When the reaction Ru(tmm)(CO)3 → Ru(tmm)(CO)2* + CO (Ru(tmm)(CO)3 = tricarbonyl(trimethylenemethane)ruthenium) at a full inhibitor layer of HCOOH (bound by HCOOH + OH* → CHO2* + H2O; 4.1 per nm²), less one molecule per cell, on a-SiO2 with a surface OH coverage of 4.1 per nm² (surface cell area 1.45 nm², p = 10 Pa) is calculated with transition-state theory on HSE06-D3(BJ)//r²SCAN+rVV10 (remark: not checked against measurements; one patch of a glass that a learned potential made; the slab has a lower form; with estimated vibrations), the lg(k/s⁻¹) for the reaction starting from the adsorbed state, 250 °C is -5.6.